{"formula": "Cr2Ag2SbS6(010) slab", "sg": "C2/m, no. 12", "case": "film thickness 10.7 Å", "xc": "TM", "remark": "doubtful: it includes the strain energy of another functional's geometry", "surface energy γ [J/m²]": 0.62}
{"formula": "Ti3RuPd4", "sg": "P4/mmm, no. 123", "case": "Au-on-Pd substitution (next to 8 Pd, 1 Ru and 5 Ti), substitution level 1/16", "xc": "BEEF-vdW", "remark": "doubtful: it includes the strain energy of another functional's geometry", "ΔE_sub [eV]": 0.33}